Crystal  Space group  System  Method  Remark  Result  measured
tetragonal Ga2AsBi(110)  I-42d  14.9 Å thin film  SevenNet-l3i5 (machine-learned potential)  -  surface energy σ 0.4 J m⁻²  -
SrHgO2  R-3m  In substituting for Hg, 1 in 7  DFT (r2SCAN)  -  lattice constant a 3.837 angstrom; lattice parameter c 19.26 angstrom; avg. dopant–NN distance (2 neighbors) 2.019 angstrom; ΔV_atom/V_atom 0.259 %  -
L12 Ni3Sn  -  -  r2SCAN+SOC  -  average DOS within approximately ±0.4 eV of the Fermi level 0.767 states/eV per atom  -
Pd2In3  P-3m1  Cd substituting for In (6-fold site), 1 in 18  DFT (r2SCAN)  -  ΔE_sub 0.2 eV  -
TiO2  Pnma  (001) surface, 9.0 Å film  DFT (r2SCAN)  -  surface energy σ 0.9 J m⁻²  TiO2 (rutile, P42/mnm): mean surface energy 2.2 J/m² (calorimetry)
triclinic NaTeAsO5  P-1  -  DFT (r2SCAN)  -  electron effective mass m* 1.06 m_e  -
InCrS3  Cmc21  sheet, 2 layers  LDA+U  -  net magnetization 0.6 μB/atom  -
TiRu2Ni2Al3  Cm  Sc substituting for Ti, 1 in 4  hybrid DFT (HSE06)  -  ΔE_sub 0.1 eV  -
orthorhombic MgW2O6  Pmn2_1  strontium-for-magnesium substitution, 1 out of 4  DFT (r2SCAN)  -  lattice constant a 7.651 angstrom; lattice parameter b 5.312 angstrom; lattice parameter c 5.302 angstrom; avg. dopant–NN distance (6 neighbors) 2.511 angstrom; ΔV_atom/V_atom 4.259 %  -
monoclinic MgCu2SiSTe3  Cm  bismuth-for-tellurium substitution (site 1 of 2), 1 out of 12  hybrid DFT (HSE06)  -  calculated widest band gap in the vicinity of the Fermi level 1.359 eV; calculated energy gap between occupied and unoccupied states 0.000 eV  -
stannite Cu2HgSnS4  -  nickel-for-copper substitution, 1 out of 8  PET-OMat-S (machine-learned potential)  -  ΔE_sub 0.5 eV  -
Fe8Pt  I4/mmm  -  r2SCAN+SOC  -  average DOS within approximately ±0.2 eV of the Fermi level 0.433 states/eV per atom; highest spin moment of any atom 2.779 μB; largest orbital moment magnitude on any atom 0.090 μB  -
tetragonal Y4In2O  I4/mmm  neutral vacant oxygen site, simulation box of 35 atoms  hybrid DFT (HSE06)  -  average DOS within approximately ±0.4 eV of the Fermi level 0.329 states/eV per atom  -
orthorhombic K3NbSe2Te2  Fmm2  neutral tellurium antisite on the selenium site, simulation box of 32 atoms  MS-PBEl  -  calculated widest band gap in the vicinity of the Fermi level 1.464 eV; calculated energy gap between occupied and unoccupied states 1.464 eV  -
antifluorite Mg2Ge  Fm-3m  Re substituting for Mg, 1 in 16  vdW-DF-C09  doubtful: it includes the strain energy of another functional's geometry  ΔE_sub 3.8 eV  -
BaPtZn3  I4mm  (100) surface, 4.4 Å film  DFT (r2SCAN)  doubtful: it includes the strain energy of another functional's geometry  surface energy σ 0.7 J m⁻²  -
orthorhombic LaAt3  Cmcm  2D slab, N = 2 layers  GAM  -  E_vac − E_CBM 4.4 eV  -
rhombohedral Cu2MoCl6  R3  -  vdW-DF2  -  net magnetization 0.2 μB/atom  -
MgMnSi  P4/nmm  (100) surface, 3.8 Å film  DFT (r2SCAN)  -  average DOS within approximately ±0.2 eV of the Fermi level 0.436 states/eV per atom; spin polarisation near the Fermi level -15.54 %; highest spin moment of any atom 3.822 μB  -
orthorhombic ordered In0.625Ga0.375As  Pmm2  tin-for-arsenic substitution (site 1 of 6), 1 out of 16  SevenNet-0 (machine-learned potential)  -  ΔE_sub 0.8 eV  -
trigonal WMoCrC3  P3m1  neutral tungsten antisite on the molybdenum site, simulation box of 24 atoms  DFT-PBEsol  doubtful: the average over energy may be far from the value at the Fermi level itself, and can even change the other way  average DOS within approximately ±0.4 eV of the Fermi level 0.247 states/eV per atom  -
orthorhombic SrPbHf2O6  Imm2  -  DFT (LDA)  -  calculated widest band gap in the vicinity of the Fermi level 3.354 eV; calculated energy gap between occupied and unoccupied states 3.354 eV  -
Ti4Co7Ge6  Im-3m  V substituting for Ge, 1 in 12  hybrid DFT (HSE06)  -  average DOS within approximately ±0.4 eV of the Fermi level 0.304 states/eV per atom  -
triclinic CsBi2Br7  P-1  tin-for-bismuth substitution (site 2 of 2), 1 out of 8  DD-r2SCANH  doubtful  calculated widest band gap in the vicinity of the Fermi level 1.802 eV  -
tetragonal Ir12Co2Ru  I4/m  -  DFT-PBEsol  -  average DOS within approximately ±0.4 eV of the Fermi level 1.048 states/eV per atom; spin polarisation near the Fermi level -2.18 %; highest spin moment of any atom 1.000 μB; enthalpy of mixing ΔH_mix from the I4/m end members Ir4Co and Ir4Ru 4.010 meV/atom  -
monoclinic Ca6PdAu5  C2/m  strontium-for-calcium substitution (next to 6 Au and 2 Pd), 1 out of 18  PET-MAD-S 1.6 (machine-learned potential)  -  ΔE_sub 0.2 eV  -
monoclinic Ca4Ir4Ru3Au  P2/m  -  PET-OMat-S (machine-learned potential)  -  ΔHf -0.3 eV atom⁻¹  -
orthorhombic Zr6IrCu5(010)  Cmmm  6.8 Å thin film  r2SCAN+SOC  -  E_vac − EF 3.7 eV  -
HgTl  Pm-3m  -  DFT-PBEsol  -  ΔHf 0.0 eV atom⁻¹  -
monoclinic LiZnCl3  C2/m  -  optPBE-vdW  doubtful: it includes the strain energy of another functional's geometry  ΔHf -1.6 eV atom⁻¹  -
tetragonal LaRhNiGa2  P4/nmm  -  DFT-PBEsol  -  atomic volume 18 A^3/atom  -
ZrMoO4  Cmmm  -  OFR2  -  average DOS within approximately ±0.4 eV of the Fermi level 0.316 states/eV per atom; spin polarisation near the Fermi level 97.28 %; highest spin moment of any atom 1.709 μB  -